Relaxed structures from a DFT study of WC (P-6m2); WC-type structure, under a constant hydrostatic pressure of 4 GPa, in tension along [0001]

They can include metastable forms, forms that only their symmetry keeps from distorting, and reference structures, such as a clean host or a free molecule. Many lattices were held, and may come from another functional.

The crystal (WC), relaxed in r2SCAN with its tensile strain held at 1% and its other strains free, under a hydrostatic pressure of 4 GPa:
{"group": "P-6m2", "cell": {"a": 2.896, "c": 2.856}, "sites": [["C", "1d", "1/3", "2/3", 0.5], ["W", "1a", 0, 0, 0]]}

The crystal (WC), relaxed in r2SCAN with its tensile strain held at 2.5% and its other strains free, under a hydrostatic pressure of 4 GPa:
{"group": "P-6m2", "cell": {"a": 2.889, "c": 2.899}, "sites": [["C", "1d", "1/3", "2/3", 0.5], ["W", "1a", 0, 0, 0]]}

The crystal (WC), relaxed in r2SCAN with its tensile strain held at 5% and its other strains free, under a hydrostatic pressure of 4 GPa:
{"group": "P-6m2", "cell": {"a": 2.878, "c": 2.97}, "sites": [["C", "1d", "1/3", "2/3", 0.5], ["W", "1a", 0, 0, 0]]}

The crystal (WC), relaxed in r2SCAN with its tensile strain held at 7.5% and its other strains free, under a hydrostatic pressure of 4 GPa:
{"group": "P-6m2", "cell": {"a": 2.867, "c": 3.04}, "sites": [["C", "1d", "1/3", "2/3", 0.5], ["W", "1a", 0, 0, 0]]}

The crystal (WC), relaxed in r2SCAN with its tensile strain held at 10% and its other strains free, under a hydrostatic pressure of 4 GPa:
{"group": "P-6m2", "cell": {"a": 2.856, "c": 3.111}, "sites": [["C", "1d", "1/3", "2/3", 0.5], ["W", "1a", 0, 0, 0]]}

The crystal (WC), relaxed in r2SCAN with its tensile strain held at 12.5% and its other strains free, under a hydrostatic pressure of 4 GPa:
{"group": "P-6m2", "cell": {"a": 2.847, "c": 3.182}, "sites": [["C", "1d", "1/3", "2/3", 0.5], ["W", "1a", 0, 0, 0]]}

The crystal (WC), relaxed in r2SCAN with its tensile strain held at 15% and its other strains free, under a hydrostatic pressure of 4 GPa:
{"group": "P-6m2", "cell": {"a": 2.838, "c": 3.252}, "sites": [["C", "1d", "1/3", "2/3", 0.5], ["W", "1a", 0, 0, 0]]}

The crystal (WC), relaxed in r2SCAN with its tensile strain held at 17.5% and its other strains free, under a hydrostatic pressure of 4 GPa:
{"group": "P-6m2", "cell": {"a": 2.83, "c": 3.323}, "sites": [["C", "1d", "1/3", "2/3", 0.5], ["W", "1a", 0, 0, 0]]}

The crystal (WC), relaxed in r2SCAN with its tensile strain held at 20% and its other strains free, under a hydrostatic pressure of 4 GPa:
{"group": "P-6m2", "cell": {"a": 2.82, "c": 3.394}, "sites": [["C", "1d", "1/3", "2/3", 0.5], ["W", "1a", 0, 0, 0]]}

The crystal (WC), relaxed in r2SCAN with its tensile strain held at 22.5% and its other strains free, under a hydrostatic pressure of 4 GPa:
{"group": "P-6m2", "cell": {"a": 2.808, "c": 3.465}, "sites": [["C", "1d", "1/3", "2/3", 0.5], ["W", "1a", 0, 0, 0]]}

The crystal (WC), relaxed in r2SCAN with its tensile strain held at 25% and its other strains free, under a hydrostatic pressure of 4 GPa:
{"group": "P-6m2", "cell": {"a": 2.795, "c": 3.535}, "sites": [["C", "1d", "1/3", "2/3", 0.5], ["W", "1a", 0, 0, 0]]}

The crystal (WC), relaxed in r2SCAN with its tensile strain held at 30% and its other strains free, under a hydrostatic pressure of 4 GPa:
{"group": "P-6m2", "cell": {"a": 2.771, "c": 3.677}, "sites": [["C", "1d", "1/3", "2/3", 0.5], ["W", "1a", 0, 0, 0]]}

The crystal (WC), relaxed in r2SCAN with its tensile strain held at 32.5% and its other strains free, under a hydrostatic pressure of 4 GPa:
{"group": "P-6m2", "cell": {"a": 2.76, "c": 3.747}, "sites": [["C", "1d", "1/3", "2/3", 0.5], ["W", "1a", 0, 0, 0]]}

The crystal (WC), relaxed in r2SCAN with its tensile strain held at 35% and its other strains free, under a hydrostatic pressure of 4 GPa:
{"group": "P-6m2", "cell": {"a": 2.746, "c": 3.818}, "sites": [["C", "1d", "1/3", "2/3", 0.5], ["W", "1a", 0, 0, 0]]}

The crystal (WC), relaxed in r2SCAN with its tensile strain held at 27.5% and its other strains free, under a hydrostatic pressure of 4 GPa:
{"group": "P-6m2", "cell": {"a": 2.783, "c": 3.606}, "sites": [["C", "1d", "1/3", "2/3", 0.5], ["W", "1a", 0, 0, 0]]}

The crystal (WC), relaxed in PBEsol with its tensile strain held at 1% and its other strains free, under a hydrostatic pressure of 4 GPa:
{"group": "P-6m2", "cell": {"a": 2.884, "c": 2.849}, "sites": [["C", "1d", "1/3", "2/3", 0.5], ["W", "1a", 0, 0, 0]]}

The crystal (WC), relaxed in PBEsol with its tensile strain held at 2.5% and its other strains free, under a hydrostatic pressure of 4 GPa:
{"group": "P-6m2", "cell": {"a": 2.875, "c": 2.891}, "sites": [["C", "1d", "1/3", "2/3", 0.5], ["W", "1a", 0, 0, 0]]}

The crystal (WC), relaxed in PBEsol with its tensile strain held at 5% and its other strains free, under a hydrostatic pressure of 4 GPa:
{"group": "P-6m2", "cell": {"a": 2.864, "c": 2.961}, "sites": [["C", "1d", "1/3", "2/3", 0.5], ["W", "1a", 0, 0, 0]]}

The crystal (WC), relaxed in PBEsol with its tensile strain held at 7.5% and its other strains free, under a hydrostatic pressure of 4 GPa:
{"group": "P-6m2", "cell": {"a": 2.852, "c": 3.032}, "sites": [["C", "1d", "1/3", "2/3", 0.5], ["W", "1a", 0, 0, 0]]}

The crystal (WC), relaxed in PBEsol with its tensile strain held at 10% and its other strains free, under a hydrostatic pressure of 4 GPa:
{"group": "P-6m2", "cell": {"a": 2.841, "c": 3.102}, "sites": [["C", "1d", "1/3", "2/3", 0.5], ["W", "1a", 0, 0, 0]]}

The crystal (WC), relaxed in PBEsol with its tensile strain held at 12.5% and its other strains free, under a hydrostatic pressure of 4 GPa:
{"group": "P-6m2", "cell": {"a": 2.831, "c": 3.173}, "sites": [["C", "1d", "1/3", "2/3", 0.5], ["W", "1a", 0, 0, 0]]}

The crystal (WC), relaxed in PBEsol with its tensile strain held at 15% and its other strains free, under a hydrostatic pressure of 4 GPa:
{"group": "P-6m2", "cell": {"a": 2.822, "c": 3.243}, "sites": [["C", "1d", "1/3", "2/3", 0.5], ["W", "1a", 0, 0, 0]]}

The crystal (WC), relaxed in PBEsol with its tensile strain held at 17.5% and its other strains free, under a hydrostatic pressure of 4 GPa:
{"group": "P-6m2", "cell": {"a": 2.812, "c": 3.314}, "sites": [["C", "1d", "1/3", "2/3", 0.5], ["W", "1a", 0, 0, 0]]}

The crystal (WC), relaxed in PBEsol with its tensile strain held at 20% and its other strains free, under a hydrostatic pressure of 4 GPa:
{"group": "P-6m2", "cell": {"a": 2.801, "c": 3.384}, "sites": [["C", "1d", "1/3", "2/3", 0.5], ["W", "1a", 0, 0, 0]]}

The crystal (WC), relaxed in PBEsol with its tensile strain held at 22.5% and its other strains free, under a hydrostatic pressure of 4 GPa:
{"group": "P-6m2", "cell": {"a": 2.788, "c": 3.455}, "sites": [["C", "1d", "1/3", "2/3", 0.5], ["W", "1a", 0, 0, 0]]}

The crystal (WC), relaxed in PBEsol with its tensile strain held at 25% and its other strains free, under a hydrostatic pressure of 4 GPa:
{"group": "P-6m2", "cell": {"a": 2.774, "c": 3.525}, "sites": [["C", "1d", "1/3", "2/3", 0.5], ["W", "1a", 0, 0, 0]]}

The crystal (WC), relaxed in PBEsol with its tensile strain held at 27.5% and its other strains free, under a hydrostatic pressure of 4 GPa:
{"group": "P-6m2", "cell": {"a": 2.762, "c": 3.596}, "sites": [["C", "1d", "1/3", "2/3", 0.5], ["W", "1a", 0, 0, 0]]}

The crystal (WC), relaxed in PBEsol with its tensile strain held at 32.5% and its other strains free, under a hydrostatic pressure of 4 GPa:
{"group": "P-6m2", "cell": {"a": 2.74, "c": 3.737}, "sites": [["C", "1d", "1/3", "2/3", 0.5], ["W", "1a", 0, 0, 0]]}

The crystal (WC), relaxed in PBEsol with its tensile strain held at 35% and its other strains free, under a hydrostatic pressure of 4 GPa:
{"group": "P-6m2", "cell": {"a": 2.726, "c": 3.807}, "sites": [["C", "1d", "1/3", "2/3", 0.5], ["W", "1a", 0, 0, 0]]}

The crystal (WC), relaxed in PBEsol with its tensile strain held at 30% and its other strains free, under a hydrostatic pressure of 4 GPa:
{"group": "P-6m2", "cell": {"a": 2.751, "c": 3.666}, "sites": [["C", "1d", "1/3", "2/3", 0.5], ["W", "1a", 0, 0, 0]]}

The crystal (WC), relaxed in RPBE with its tensile strain held at 1% and its other strains free, under a hydrostatic pressure of 4 GPa:
{"group": "P-6m2", "cell": {"a": 2.917, "c": 2.877}, "sites": [["C", "1d", "1/3", "2/3", 0.5], ["W", "1a", 0, 0, 0]]}

The crystal (WC), relaxed in RPBE with its tensile strain held at 2.5% and its other strains free, under a hydrostatic pressure of 4 GPa:
{"group": "P-6m2", "cell": {"a": 2.909, "c": 2.92}, "sites": [["C", "1d", "1/3", "2/3", 0.5], ["W", "1a", 0, 0, 0]]}

The crystal (WC), relaxed in RPBE with its tensile strain held at 5% and its other strains free, under a hydrostatic pressure of 4 GPa:
{"group": "P-6m2", "cell": {"a": 2.898, "c": 2.991}, "sites": [["C", "1d", "1/3", "2/3", 0.5], ["W", "1a", 0, 0, 0]]}

The crystal (WC), relaxed in RPBE with its tensile strain held at 7.5% and its other strains free, under a hydrostatic pressure of 4 GPa:
{"group": "P-6m2", "cell": {"a": 2.887, "c": 3.062}, "sites": [["C", "1d", "1/3", "2/3", 0.5], ["W", "1a", 0, 0, 0]]}

The crystal (WC), relaxed in RPBE with its tensile strain held at 10% and its other strains free, under a hydrostatic pressure of 4 GPa:
{"group": "P-6m2", "cell": {"a": 2.876, "c": 3.134}, "sites": [["C", "1d", "1/3", "2/3", 0.5], ["W", "1a", 0, 0, 0]]}

The crystal (WC), relaxed in RPBE with its tensile strain held at 12.5% and its other strains free, under a hydrostatic pressure of 4 GPa:
{"group": "P-6m2", "cell": {"a": 2.867, "c": 3.205}, "sites": [["C", "1d", "1/3", "2/3", 0.5], ["W", "1a", 0, 0, 0]]}

The crystal (WC), relaxed in RPBE with its tensile strain held at 15% and its other strains free, under a hydrostatic pressure of 4 GPa:
{"group": "P-6m2", "cell": {"a": 2.858, "c": 3.276}, "sites": [["C", "1d", "1/3", "2/3", 0.5], ["W", "1a", 0, 0, 0]]}

The crystal (WC), relaxed in RPBE with its tensile strain held at 17.5% and its other strains free, under a hydrostatic pressure of 4 GPa:
{"group": "P-6m2", "cell": {"a": 2.85, "c": 3.347}, "sites": [["C", "1d", "1/3", "2/3", 0.5], ["W", "1a", 0, 0, 0]]}

The crystal (WC), relaxed in RPBE with its tensile strain held at 20% and its other strains free, under a hydrostatic pressure of 4 GPa:
{"group": "P-6m2", "cell": {"a": 2.84, "c": 3.419}, "sites": [["C", "1d", "1/3", "2/3", 0.5], ["W", "1a", 0, 0, 0]]}

The crystal (WC), relaxed in RPBE with its tensile strain held at 22.5% and its other strains free, under a hydrostatic pressure of 4 GPa:
{"group": "P-6m2", "cell": {"a": 2.827, "c": 3.49}, "sites": [["C", "1d", "1/3", "2/3", 0.5], ["W", "1a", 0, 0, 0]]}

The crystal (WC), relaxed in RPBE with its tensile strain held at 25% and its other strains free, under a hydrostatic pressure of 4 GPa:
{"group": "P-6m2", "cell": {"a": 2.814, "c": 3.561}, "sites": [["C", "1d", "1/3", "2/3", 0.5], ["W", "1a", 0, 0, 0]]}

The crystal (WC), relaxed in RPBE with its tensile strain held at 30% and its other strains free, under a hydrostatic pressure of 4 GPa:
{"group": "P-6m2", "cell": {"a": 2.793, "c": 3.703}, "sites": [["C", "1d", "1/3", "2/3", 0.5], ["W", "1a", 0, 0, 0]]}

The crystal (WC), relaxed in RPBE with its tensile strain held at 32.5% and its other strains free, under a hydrostatic pressure of 4 GPa:
{"group": "P-6m2", "cell": {"a": 2.782, "c": 3.775}, "sites": [["C", "1d", "1/3", "2/3", 0.5], ["W", "1a", 0, 0, 0]]}

The crystal (WC), relaxed in RPBE with its tensile strain held at 35% and its other strains free, under a hydrostatic pressure of 4 GPa:
{"group": "P-6m2", "cell": {"a": 2.768, "c": 3.846}, "sites": [["C", "1d", "1/3", "2/3", 0.5], ["W", "1a", 0, 0, 0]]}

The crystal (WC), relaxed in RPBE with its tensile strain held at 27.5% and its other strains free, under a hydrostatic pressure of 4 GPa:
{"group": "P-6m2", "cell": {"a": 2.804, "c": 3.632}, "sites": [["C", "1d", "1/3", "2/3", 0.5], ["W", "1a", 0, 0, 0]]}
